Calculated properties

compound  symmetry  method  atomic volume [Å³/atom]
Li2Pt3Ge  R-3m  DFT (r2SCAN)  16.2